DFT results

We ran a mean-field microkinetic model on optB88-vdW//rev-vdW-DF2 (worse than guessing on published processes) on thermal ALD, film: NiSi2, starting surface: NiSi2(111), Si-terminated, pulse sequence: Ni(CH2CHCH2)2, Si2Cl6, H2 (doses: 10 Pa for 2 s then 100 Pa for 10 s then 100 Pa for 10 s, with 5 s purges) (remark: this model missed its lab check; growth from the precursor alone may be false; the model has no sink for the precursor's carbon, so any that stays limits growth; saturation is unsure, as dense layers rebuild the surface; no growth of NiSi2, with solid C favoured; that may be false, as this functional puts deposition too far uphill; not yet steady) and found that its net Ni growth per cycle (100 °C) is 0.00 atoms/nm², its net Si growth per cycle (100 °C) is 0.00 atoms/nm², its net Ni growth per cycle (200 °C) is 0.056 atoms/nm² and its net Si growth per cycle (200 °C) is 0.00 atoms/nm².
We ran a mean-field microkinetic model on RPBE//rev-vdW-DF2 (worse than guessing on published processes) on thermal ALD of NiSi on Ni/Si-terminated NiSi(111) from Ni(Me-amd)2, then SiCl4, then H2 (doses: 10 Pa for 2 s then 100 Pa for 10 s then 100 Pa for 10 s, with 5 s purges, Me-amd: N,N'-dimethylacetamidinate) (remark: this model missed its lab check; growth from the precursor alone may be false; the precursor already loosens a ligand as it lands; the model has no sink for the precursor's carbon, so any that stays limits growth; no growth of NiSi, with solid C favoured; that may be false, as this functional puts deposition too far uphill; not yet steady) and found that its net Ni growth per cycle (200 °C) is 0.031 atoms/nm² and its net Si growth per cycle (200 °C) is 0.00 atoms/nm².
When thermal ALD of Ni2Si on Ni-terminated δ-Ni2Si(100) (b < a < c setting) using Ni(PF3)4 followed by Si2H6 (doses: 10 Pa for 2 s then 100 Pa for 10 s, with 5 s purges) is calculated with a mean-field microkinetic model on RPBE//rev-vdW-DF2 (worse than guessing on published processes) (remark: this model missed its lab check; growth from the precursor alone may be false; saturation is unsure, as dense layers rebuild the surface; no growth of Ni2Si; that may be false, as this functional puts deposition too far uphill), the net Ni growth per cycle (400 °C) is 0.00 atoms/nm² and the net Si growth per cycle (400 °C) is 0.00 atoms/nm².